Relaxed structures from a DFT study of CH3 adsorbed on Al-terminated RuAl(100) precovered with 14.9 Al per nm²

They can include metastable forms and reference structures, such as a clean host or a free molecule. Learned potentials proposed many of the starting structures, and made any amorphous part.

A slab (Al64CH3Ru36), relaxed in rev-vdW-DF2 with the first 48 atoms held:
104
Lattice="10.7907 0 0 -4.1503 9.9606 0 0 0 27.5" pbc="T T F"
Al 0 0 6
Al 4.15 0.83 6
Al 8.3 1.66 6
Al 1.66 2.49 6
Al 5.81 3.32 6
Al -0.83 4.15 6
Al 3.32 4.98 6
Al 7.471 5.81 6
Al 0.83 6.64 6
Al 4.98 7.471 6
Al -1.66 8.3 6
Al 2.49 9.131 6
Ru 2.075 0.415 7.496
Ru 6.225 1.245 7.496
Ru -0.415 2.075 7.496
Ru 3.735 2.905 7.496
Ru 7.886 3.735 7.496
Ru 1.245 4.565 7.496
Ru 5.395 5.395 7.496
Ru -1.245 6.225 7.496
Ru 2.905 7.056 7.496
Ru 7.055 7.886 7.496
Ru 0.415 8.716 7.496
Ru 4.565 9.546 7.496
Al 0 0 8.993
Al 4.15 0.83 8.993
Al 8.3 1.66 8.993
Al 1.66 2.49 8.993
Al 5.81 3.32 8.993
Al -0.83 4.15 8.993
Al 3.32 4.98 8.993
Al 7.471 5.81 8.993
Al 0.83 6.64 8.993
Al 4.98 7.471 8.993
Al -1.66 8.3 8.993
Al 2.49 9.131 8.993
Ru 2.075 0.415 10.489
Ru 6.225 1.245 10.489
Ru -0.415 2.075 10.489
Ru 3.735 2.905 10.489
Ru 7.886 3.735 10.489
Ru 1.245 4.565 10.489
Ru 5.395 5.395 10.489
Ru -1.245 6.225 10.489
Ru 2.905 7.056 10.489
Ru 7.055 7.886 10.489
Ru 0.415 8.716 10.489
Ru 4.565 9.546 10.489
Al 7.444 5.828 11.948
Al 2.517 9.113 11.948
Al 0.003 0.005 11.999
Al 4.112 0.855 11.961
Al 8.334 1.641 11.954
Al 1.66 2.49 12.004
Al 5.777 3.34 11.954
Al -0.792 4.125 11.961
Al 3.317 4.975 11.998
Al 0.861 6.617 11.954
Al 4.98 7.471 11.986
Al -1.691 8.324 11.954
Ru 6.217 1.25 13.42
Ru 7.894 3.73 13.42
Ru -1.237 6.22 13.42
Ru 0.407 8.721 13.42
Ru 2.067 0.422 13.595
Ru -0.406 2.07 13.595
Ru 3.725 2.91 13.595
Ru 1.253 4.558 13.595
Ru 5.393 5.394 13.556
Ru 2.905 7.053 13.555
Ru 7.056 7.888 13.556
Ru 4.568 9.547 13.556
Al 7.537 5.766 14.742
Al 2.424 9.175 14.742
Al 4.21 0.79 14.79
Al 8.233 1.699 14.766
Al 5.877 3.282 14.766
Al -0.89 4.19 14.79
Al 0.769 6.687 14.766
Al -1.598 8.253 14.766
Al 1.659 2.489 14.93
Al 3.332 4.998 14.934
Al 4.981 7.471 14.87
Al 6.629 9.944 14.936
Al 5.606 5.293 16.569
Al 2.729 7.21 16.568
Al 7.234 7.726 16.569
Al 4.349 9.649 16.569
Al 2.271 0.234 16.706
Al -0.656 2.186 16.705
Al 3.967 2.799 16.701
Al 1.059 4.738 16.701
Al 6.227 1.24 16.779
Al 7.878 3.743 16.777
Al -1.25 6.225 16.779
Al 0.425 8.711 16.777
Al 6.572 9.858 18.047
Al 1.651 2.475 18.149
Al 3.387 5.082 18.058
Al 4.98 7.471 18.056
C 1.68 2.53 20.131
H 2.719 2.55 20.493
H 1.171 3.438 20.488
H 1.173 1.651 20.558
